DFT results

Sc4RhNi2Zn in R-3m, Ru substituting for Rh, 1 in 4
functional: DFT-r2SCAN
substitutional energy: 0.69 eV

rhombohedral ordered AlAs$_{0.5}$Sb$_{0.5}$ in R$\bar{3}$m, substitutional Te on the Sb site (Te$_{Sb}$), substituted fraction x = 1/13
functional: MS1
mean density of states in a window of roughly ±0.4 eV centred on E$_F$: 0.342 states/eV per atom

rutile-type iridium(IV) oxide, substitutional Re on the Ir site (Re$_{Ir}$), substituted fraction x = 1/8
functional: DFT-HSE06
remark: doubtful
total spin moment m$_s$ of the cell: 0.000 Bohr magnetons

orthorhombic Pd$_2$NiTe$_2$ in Ibam, (010) slab, 5.6-Å-thick slab
functional: DFT-HSE06
electron work function: 4.70 eV

hexagonal YNi$_3$Cu$_2$ in P6/mmm
functional: vdW-DF3-opt1
mean density of states in a window of roughly ±0.4 eV centred on E$_F$: 0.759 states/eV per atom

tetragonal LaIrSn$_3$ in I4mm, (100) slab, 11.9-Å-thick slab
functional: rVV10
computed bandgap: 0.00 eV

tetragonal FeCo$_4$Al$_5$ in P4/mmm, (110) slab, 8.0-Å-thick slab
functional: DFT-PBEsol
mean density of states in a window of roughly ±0.2 eV centred on E$_F$: 0.773 states/eV per atom
spin polarization near E$_F$: -31.47 %
largest local magnetic moment (spin contribution): 2.109 Bohr magnetons

rhombohedral MgZn$_6$Se$_7$ in R3m, neutral H interstitial (H$_{i}$), 42-site supercell
functional: DFT-r2SCAN
remark: doubtful: the moment doesn't fit the electron count, so bands are partly filled on this k-mesh
total spin moment m$_s$ of the cell: 0.726 Bohr magnetons
largest local magnetic moment (spin contribution): 0.109 Bohr magnetons

orthorhombic Pb$_7$Se$_4$Te$_3$ in Immm, neutral H interstitial (H$_{i}$), 28-atom host supercell, chemical potentials taken from the elemental phases
functional: DFT-PBEsol
formation enthalpy: 1.13 eV

cubic CaCu$_6$O$_8$ in Fm$\bar{3}$m, substitutional N on the O site (N$_{O}$), substituted fraction x = 1/32
functional: DFT-PBEsol
substitutional energy: 3.24 eV

rhombohedral CsIF$_6$ (cesium hexafluoroiodate(V)) in R$\bar{3}$, substitutional S on the F site (S$_{F}$), substituted fraction x = 1/18
functional: DFT-HSE06
computed largest eigenvalue gap in the neighborhood of the Fermi level: 2.736 eV
computed energy gap between occupied and unoccupied states: 1.696 eV
total spin moment m$_s$ of the cell: 1 Bohr magnetons
largest local magnetic moment (spin contribution): 0.194 Bohr magnetons

rhombohedral Ta$_3$Mo$_4$ in R$\bar{3}$m, (0001) slab, 19.5-Å-thick slab
functional: r2SCAN+SOC
electron work function: 3.91 eV